Calculated properties

## magnesium tantalum vanadium nitride (Mg16Ta7VN24) (Pm), no spin
r2SCANh results
enthalpy of formation: -1.26 eV/atom

## CsGaS2-mC16 (C2/c)
r2SCAN+rVV10 results
enthalpy of formation: -1.26 eV/atom

## NiSnO3 (R-3)
HSE06 results
enthalpy of formation: -1.56 eV/atom

## nickel titanium sulfide (NiTi4S8) (C2/m)
r2SCAN results
enthalpy of formation: -1.42 eV/atom